## zinc-blende indium phosphide (No. 216), gold at an interstitial site (Auᵢ), at the chemical-potential limit giving the lowest formation energy, Δμ(Au) = -0.04 eV (elemental reference)
r²SCAN+rVV10 with HSE06 band edges results
remark: a lower state may be missing; not checked against measurements
formation energy E_f of the defect with charge +1 for a Fermi level at the top of the valence band: 1.10 eV
formation energy E_f of the defect with charge -1 for a Fermi level at the top of the valence band: 4.12 eV
defect formation energy with E_F halfway between the VBM and CBM: 1.81 eV

## HZO (HfZrO₄) (No. 65), magnesium on the hafnium site (Mg_Hf), under the most favourable growth conditions for the dopant, Δμ_Mg = -4.85 eV and Δμ_Hf = -9.21 eV relative to the elemental phases
r²SCAN with HSE06 band edges + a polaron self-interaction correction results
remark: the host itself is unstable; the chemical potentials are unsure; not checked against measurements
formation energy E_f of the defect with charge -1 for a Fermi level at the top of the valence band: 4.13 eV

## CuAu-I AlAs₂Ga, erbium on the aluminum site (Er_Al), ordered alloy, at the chemical-potential limit that minimizes the defect formation energy, μ_Er = -2.62 eV and μ_Al = -0.34 eV referenced to the elements
r²SCAN with HSE06 band edges results
remark: the guest's 4f shell is frozen; not checked against measurements
formation energy E_f of the defect with charge 0 for a Fermi level at the top of the valence band: 2.12 eV
defect formation energy with E_F halfway between the VBM and CBM: 2.12 eV

## monoclinic ZrO2 (P21/c), Rh on Zr's site, in the growth that favours it most, with chemical potentials relative to the elements of -0.32 eV for Rh and -8.68 eV for Zr
r²SCAN with HSE06 band edges results
remark: not checked against measurements
formation energy E_f of the defect with charge +4 for a Fermi level at the top of the valence band: -0.83 eV
formation energy E_f of the defect with charge +2 for a Fermi level at the top of the valence band: -0.28 eV
formation energy E_f of the defect with charge +1 for a Fermi level at the top of the valence band: 0.44 eV
formation energy E_f of the defect with charge 0 for a Fermi level at the top of the valence band: 1.74 eV
formation energy E_f of the defect with charge -1 for a Fermi level at the top of the valence band: 3.75 eV
formation energy E_f of the defect with charge -2 for a Fermi level at the top of the valence band: 7.88 eV

## rhombohedral barium titanate, copper on the barium site (Cu_Ba), under the most favourable growth conditions for the dopant, Δμ_Cu = 0 eV and Δμ_Ba = -5.33 eV relative to the elemental phases
r²SCAN with HSE06 band edges results
remark: not checked against measurements
formation energy E_f of the defect with charge +1 for a Fermi level at the top of the valence band: 0.00 eV
formation energy E_f of the defect with charge 0 for a Fermi level at the top of the valence band: 1.57 eV
formation energy E_f of the defect with charge -1 for a Fermi level at the top of the valence band: 4.22 eV
defect formation energy with E_F halfway between the VBM and CBM: 1.57 eV

## rock-salt magnesium oxide, antimony on the magnesium site (Sb_Mg), under the most favourable growth conditions for the dopant, Δμ_Sb = 0 eV and Δμ_Mg = -3.47 eV relative to the elemental phases
r²SCAN with HSE06 band edges results
remark: not checked against measurements
formation energy E_f of the defect with charge +1 for a Fermi level at the top of the valence band: 0.29 eV
formation energy E_f of the defect with charge 0 for a Fermi level at the top of the valence band: 6.28 eV
formation energy E_f of the defect with charge -1 for a Fermi level at the top of the valence band: 12.44 eV
defect formation energy with E_F halfway between the VBM and CBM: 3.56 eV

## α-alumina, sulfur on the oxygen site (S_O), under the most favourable growth conditions for the dopant, Δμ_S = 0 eV and Δμ_O = -3.44 eV relative to the elemental phases
r²SCAN with HSE06 band edges results
remark: an unsure finite-size correction; not checked against measurements
formation energy E_f of the defect with charge +4 for a Fermi level at the top of the valence band: -2.40 eV
formation energy E_f of the defect with charge +3 for a Fermi level at the top of the valence band: -0.97 eV

## bixbyite dysprosium oxide, fluorine on the oxygen site (F_O), under the most favourable growth conditions for the dopant, Δμ_F = -6.15 eV and Δμ_O = -6.32 eV relative to the elemental phases
r²SCAN with HSE06 band edges results
remark: the guest's 4f shell is frozen; not checked against measurements
formation energy E_f of the defect with charge +1 for a Fermi level at the top of the valence band: -4.11 eV
formation energy E_f of the defect with charge -1 for a Fermi level at the top of the valence band: 6.51 eV
defect formation energy with E_F halfway between the VBM and CBM: -1.38 eV